Computed values

formula, symmetry, functional, remark, calculated band-gap energy [eV]
Sr₂NiPdSe₄, C2/m, MVS, doubtful: the gap is so narrow that the bands may be crossed or inverted, 0.03
Hf₂Pt₂GaBi, Fdd2, WC, -, 0.79